Calculated properties

PtLaGe [P$\bar{6}$m2]; r2SCAN; theoretical electronic band gap 0.00 eV; vs observed: PtLaGe (tI12 (LaPtSi type), I41md): band gap 0 eV (a metal, no gap)
NaYbC$_{2}$O$_{6}$ [Pmc2$_{1}$]; HSE06; theoretical electronic band gap 3.25 eV
Mg2MnSc2S6 [C2/m]; HSE06; theoretical electronic band gap 2.30 eV
SnFeF$_{4}$ [P$\bar{1}$]; r2SCAN+U; theoretical electronic band gap 2.50 eV
ScTa2Fe3 [P4/mmm]; r2SCAN; theoretical electronic band gap 0.00 eV
Co$_{2}$Cs$_{2}$Cl$_{7}$ [C2/m]; r2SCAN+U+rVV10; theoretical electronic band gap 0.00 eV
ScBiSr$_{2}$O$_{6}$ [Fm$\bar{3}$m]; HSE06; theoretical electronic band gap 3.85 eV
Rh2NiSn [Fm-3m]; HSE06; theoretical electronic band gap 0.00 eV
pyrochlore Hf$_{2}$Y$_{2}$O$_{7}$; GW (G₀W₀@r2SCAN); theoretical electronic band gap 5.40 eV
NpCsSe$_{3}$ [Pm$\bar{3}$m]; r2SCAN+rVV10; theoretical electronic band gap 0.00 eV
HfCdBi$_{2}$O$_{6}$ [R3]; HSE06; theoretical electronic band gap 4.14 eV
Sr2NiSi [Amm2]; HSE06; theoretical electronic band gap 0.00 eV